Simulation summary

YAgSe2 (P-3m1), (11-20) surface, 16.1 Å film / optB88-vdW / theoretical bandgap energy 1.53 eV
La2Ni2GeSi (P-6m2), Co substitutional on Ni (next to 3 Ge), 1/8 substitution / r2SCAN / substitution energy E_sub 0.85 eV
Hf2IrRhAs2 (P-4m2) / r2SCAN / polycrystalline shear modulus in the Voigt-Reuss-Hill approximation 64.12 GPa / modulus of elasticity (Hill average) 171.2 GPa / alloy formation enthalpy from the F-43m parent compounds HfRhAs and HfIrAs 0.649 meV/atom / polycrystalline Poisson's ratio ν (Hill average) 0.335 / aggregate compressional wave velocity VP 4.649 km/s / aggregate shear-wave velocity VS 2.317 km/s
Ag2Al (P21/m), (010) facet, 6.0 Å thick film / r2SCAN+SOC / work function Φ 4.14 eV
AgBGeO4 (I-4) / LAK / theoretical bandgap energy 2.32 eV
Na3Ca2TaO6 (Fddd), (001) surface, 14.6 Å film / PBEsol / specific surface energy 1.02 J/m²
Ta4CoP (I422) / r2SCAN / unit-cell edge length a 6.112 Å / length of lattice vector c 4.930 Å
Y3Fe8Ni (R-3m), neutral Y vacancy (20-fold site), 36-atom cell / PBEsol / DOS within ~0.4 eV of EF 1.125 states/eV per atom / spin polarization around the Fermi energy -26.14 % / net μ_spin per cell 48.13 μ_B / highest spin moment of any atom 2.351 μ_B
CaAu3Zn3, (0001) film, about 10 Å thick (on the ordered crystal's own axes), with La for the outermost Ca / HSE03 / theoretical bandgap energy 0.00 eV
Ag2SnSe2Te (Cmc21), (010) facet, 3.8 Å thick film / PET-OMAD-S (machine-learned potential) / specific surface energy 0.24 J/m²
CaMgCu (Pbcm) / HSE06 (remark: doubtful: it includes the strain energy of another functional's geometry) / formation enthalpy -0.10 eV per atom
CaYTeSe (R3m), neutral N interstitial, 28-atom cell / PBEsol / DOS within ~0.4 eV of EF 0.290 states/eV per atom
YbCuAl2 (C2/m), Hf substitutional on Yb (20-fold site), 1/9 substitution / PBEsol / substitution energy E_sub 0.90 eV
Sc6RuBi2 (P-62m), neutral Sc vacancy (12-fold site), 27-atom supercell / TM / DOS within ~0.4 eV of EF 0.921 states/eV per atom
Sc2Ni3Zn (P63/mmc) / r2SCAN / unit-cell edge length a 4.994 Å / length of lattice vector c 7.805 Å
In4Al4PAs7 (R3m), neutral As vacancy (site 5 of 7), 48-atom supercell / HSE06 / theoretical largest gap near EF 0.369 eV / theoretical energy separation between the highest filled and lowest empty states 0.000 eV